First-principles data

crystal, symmetry, method, result
BiMnSbO6, P-31c, r²SCAN+U, m* of holes parallel to the (001) plane 0.61 m_e; m_h* along c 0.52 m_e
FrHPd, Cmcm, r²SCAN+rVV10, m_h* along c 0.60 m_e
PdClF2, P1, r²SCAN, hole effective mass at 3° from [101] 0.65 m_e; hole effective mass at 3° from [110] 0.85 m_e
C10H8CuN10, P2_1/c, r²SCAN+rVV10, hole effective mass at 15° from [10−1] 3.4 m_e; hole effective mass at 7° from [101] 8.1 m_e; m_h* (∥ b) 33 m_e
BiIn2O6Zn, R3, r²SCAN, m* of holes parallel to the (001) plane 5.1 m_e; m_h* along c 2.9 m_e
Cu10Fe2S13Sb4, I-42m, r²SCAN, m* of holes parallel to the (001) plane 1.8 m_e; m_h* along c 4.4 m_e
Ag2Cl6MgSr, R3, r²SCAN+rVV10, m* of holes parallel to the (001) plane 3.5 m_e; m_h* along c 2.4 m_e
Cu2MgO3, Pmmn, r²SCAN, hole mass along the a-axis 0.54 m_e; m_h* (∥ b) 15 m_e; m_h* along c 39 m_e
FrAgThS3, Cmcm, r²SCAN+rVV10, hole mass along the a-axis 1.1 m_e; m_h* along c 1.2 m_e; m_h* (∥ b) 2.1 m_e
Cu2HoO4Y, P-3m1, r²SCAN, m* of holes parallel to the (001) plane 2.6 m_e; m_h* along c 12 m_e
Ag2CO3, P31c, r²SCAN, m* of holes parallel to the (001) plane 1.2 m_e; m_h* along c 3.1 m_e
Ni2O6PaTl3, C2/m, r²SCAN+U, out-of-plane hole effective mass (⊥ ab) 1.3 m_e; m_h* (∥ b) 1.6 m_e; hole mass along the a-axis 2.6 m_e